First-principles data

K2SnTe5 (I4/mcm); r2SCAN+rVV10; E$_{form}$: -0.65 eV per atom
In$_3$Y$_9$O$_2$ (P$\bar{3}$m1); r²SCAN; E$_{form}$: -1.21 eV per atom